Calculated properties

Q: What does DFT (PBEsol) give for the Σ13(431)[-111] symmetric tilt GB in fcc Ir (remark: not checked against measurements)?
A: The work of separation is 4.68 J/m².

Task: estimate the PBEsol on r2SCAN geometries result for the (111) nanotwin three interplanar spacings thick in Rh (Fm-3m) (both interfaces combined) (remark: not checked against measurements).
Answer: fault energy 211 mJ/m²

Q: What does scalar-relativistic ωB97M-V give for the Sn + Xe system (two neutral atoms in free space) (unrestricted formalism, lowest electronic state obtained) (remark: unlike r2SCAN's)?
A: The net number of unpaired spins (0.7 Å apart) is 4.

Q: What does HSE06-D3(BJ)//r2SCAN+rVV10 give for the reaction BH3(g) → BH2* + H* (dissociative adsorption) at the two atoms of one dimer (bare Si and bare Si) on clean Si0.75Ge0.25(001)-(2×1) strained to Si (−1.0%) (2.36 nm² slab cell) (remark: r2SCAN+rVV10 missed its lab check on barriers; one random arrangement of the alloy)?
A: The activation barrier (from the adsorbed state) is 0.10 eV, the transition-state energy (relative to the separated reactants) is -2.01 eV and the reverse barrier is 0.01 eV.

Task: estimate the DFT (r2SCAN) result for Si migration by the interstitial mechanism in wurtzite AlN (P63mc) (path: the lowest for long-range travel within one plane, charge +4) (remark: depends on the cell's size; not checked against measurements).
Answer: migration barrier 2.88 eV

Task: estimate the PBEsol (partly with r2SCAN force constants) + T-matrix and Boltzmann transport result for a cadmium dopant on a carbon site (CdC) in 3C-SiC (charge state +4, free-carrier scattering neglected) (remark: the same calculation in r2SCAN missed its lab check on dopants that give free carriers; the defect's scattering is probably a little low; from a small supercell, whose images affect the defect strongly).
Answer: threshold defect concentration (lowering the lattice thermal conductivity at 300 K by 10%) 8.6e+17 cm⁻³ and threshold defect concentration (lowering the lattice thermal conductivity at 300 K by 50%) 3.6e+19 cm⁻³

Q: What does HSE06 on r2SCAN+rVV10 geometries give for antipolar orthorhombic (Pbca) ZrO2 with Mg on 3.12% of the cation sites and compensating vacancies on 1.56% of the O sites (clamped to the polar phase's (111) plane at -1% biaxial strain, in its own lowest orientation, one quasi-random Zr31MgO63 cell) (remark: not checked against measurements)?
A: The highest filled level relative to the polar Pca21 film's (aligned at the anions) is -0.10 eV and the lowest empty level relative to the polar Pca21 film's (aligned at the anions) is -0.01 eV.

Q: What does PBE0-D3(BJ) give for gaseous HfH2?
A: The Hf-H distance (centre to ligand) is 1.829 Å, the intrinsic atomic orbital charge on the central Hf is 0.69 e and the Bader charge on the central Hf is 1.15 e.

Task: estimate the HSE06 on r2SCAN geometries result for SiGe (F-43m) with Bi on 3.7% of the Si sites (8.7×10²⁰ cm⁻³) (ordered alloy, periodic array of neutral dopants, at the undoped r2SCAN lattice, no spin-orbit coupling) (remark: not checked against measurements).
Answer: shift of the valence band edge on doping (aligned at the host's cores) -0.018 eV, spectral weight kept by the valence band edge 98 %, share of the valence band edge on Bi 4.1 %, shift of the conduction band edge on doping (aligned at the host's cores) -0.098 eV, spectral weight kept by the conduction band edge 93 % and share of the conduction band edge on Bi 4.7 %

Q: What does transition-state theory on optB88-vdW//r2SCAN+rVV10 give for the reaction Hf(NMe2)4 → Hf(NMe2)3* + NMe2* (Hf(NMe2)4 = tetrakis(dimethylamido)hafnium) at a full inhibitor layer of methanesulfonic acid (bound by MeSO3H → CH3SO3* + ½ H2; 5.7 per nm²) on clean Ru(0001) (in-plane cell area 1.57 nm², pressure of the gas 10 Pa) (remark: not checked against measurements; a structure isn't fully relaxed; an inhibitor lifts off the surface, over an unknown barrier; from a constrained structure, not a true saddle; includes a rearrangement of the surface; the inhibitors move aside, over an unknown barrier; with estimated vibrations)?
A: The log10 of the rate constant of the reaction from the adsorbed state in s⁻¹ (250 °C) is -27.3.

Q: What does HSE06 on r2SCAN geometries give for a Ga atom (neighbours O at 1.83, 1.85 and 1.87 Å; nearest metal Zn at 2.68 Å; 1.53 Å from the defect) with the most spin in its sphere at an O vacancy (charge +1; the missing O was bonded to 1 Ga and 3 Zn; nearest metals Ga at 1.5 Å, Zn at 1.9 Å, Zn at 2.2 Å, Zn at 2.3 Å and Zn at 3.4 Å) in amorphous Ga-Zn oxide (Ga:Zn = 1:5) (remark: a learned potential made the glass; this form is never the stable one in HSE06)?
A: The net s spin on the atom (in its PAW sphere) is 0.060 electrons, the net p spin on the atom (in its PAW sphere) is 0.103 electrons and the net d spin on the atom (in its PAW sphere) is 0.014 electrons.

Q: What does rev-vdW-DF2//r2SCAN+rVV10 give for the etch step *HfBr + HBr(g) → *HfBr-Br + H (on 1 O) (HBr splitting its H-Br bond; once the site has reacted with 1 HBr) on uncovered amorphous HfO2 surface (lateral cell area of 1.19 nm²) (remark: not checked against measurements; one patch of a glass that a learned potential made)?
A: The adsorption energy before reaction (negative if bound) is -0.61 eV.

Task: estimate the ωB97M-V//ωB97X-D3(BJ) result for the gas-phase dissociation Fe(iPr-amd)⁻ → Fe + iPr-amd⁻ (iPr-amd: N,N'-diisopropylacetamidinato) (remark: not checked against measurements).
Answer: dissociation energy at 0 K 1.32 eV

Task: estimate the RPBE result for oxygen vacancy near the Al2O3/Si(001) interface (0.2 Å into the amorphous Al2O3 from interface 1, the upper (001) face of Si against Al2O3, total charge 0, reaction: among the atoms of the O vacancy + H2, a step that breaks Si-Si, Al-O, O-Al, O-Al and H-H and forms Si-H, Si-H, Si-H and Al-H) (remark: one path at one site in one model; a more direct path may be much lower; not checked against measurements).
Answer: energy of the transition state relative to the neutral site alone and H2 in the gas 2.30 eV

Q: What does rev-vdW-DF2 give for Al(acac)(CH3) on the Ni(111) surface (acac: acetylacetonate)?
A: The shortest bond from adsorbate Al to surface Ni is 2.44 Å, the shortest bond from adsorbate C to surface Ni is 2.04 Å, the shortest bond from adsorbate O to surface Ni is 2.10 Å, the Al-C bond length within the adsorbate is 1.96 Å, the longest C-C bond length within the adsorbate is 1.51 Å and the longest Al-O bond length within the adsorbate is 1.85 Å.

Q: What does ωB97M-V//ωB97X-D3(BJ) give for the gas-phase dissociation GaMe(OMe)2⁻ → GaMe(OMe)⁻ + OCH3 (remark: not checked against measurements)?
A: The dissociation energy at 0 K is 2.61 eV.